First-principles data

the surface step Rh(COD)* → Rh* + COD* on Rh(100) (cod: 1,5-cyclooctadiene) was studied in r2SCAN+rVV10//rev-vdW-DF2 (remark: this method puts whole depositions too far uphill), where its reaction energy E$_{rxn}$, non-interacting separate adsorbates equals 0.27 eV.

the reaction Ru(chd)(CO)3* → Ru(cyclo[CH2CHCHCHCHCH])(CO)3* + H* on Ru(10-11) (chd: 1,3-cyclohexadiene) was studied in rev-vdW-DF2 (remark: this method puts whole depositions too far uphill; an adsorbate's ring lies on the surface, and has nearly left its metal), where its reaction energy E$_{rxn}$, non-interacting separate adsorbates equals -0.83 eV.

Within r2SCAN+rVV10//rev-vdW-DF2, the reaction CHCCHCHCC* → CCHCHCC* + CH* on Al-terminated D023-ZrAl3(110) (remark: not checked against measurements) is found to have a reaction energy E$_{rxn}$, non-interacting separate adsorbates of -0.11 eV.

Within RPBE//rev-vdW-DF2, the reaction Al(hfac)Cl* → AlCl* + hfac* on Al/Cu-terminated η2-CuAl(001) (axes b < c < a) (hfac: hexafluoroacetylacetonate) (remark: this method puts whole depositions too far uphill) is found to have a reaction energy E$_{rxn}$, non-interacting separate adsorbates of 0.90 eV.